Within TPSS, SnTiSr2O6 in No. 123 (remark: doubtful) is found to have a hole effective mass (harmonic mean over directions) of 1.113 mₑ.
Within rev-vdW-DF2, WB4 in No. 71 (-1.5% (001) biaxial strain) is found to have a density of electronic states g(E) within roughly 0.2 eV on either side of the Fermi level of 0.087 states/eV per atom.